First-principles data

TASK run on an O vacancy near the interface of orthorhombic HfO2(100) on amorphous SiO2, 0.3 Å into the orthorhombic HfO2 from interface 1 (remark: one site in one model; a metastable level in HSE06; includes a wider rearrangement of the stack; the same calculation in HSE06 missed its lab check) finished: transition level above valence band of orthorhombic HfO2 (+2/+1) = 4.38 eV, transition level above valence band of orthorhombic HfO2 (+1/0) = 2.38 eV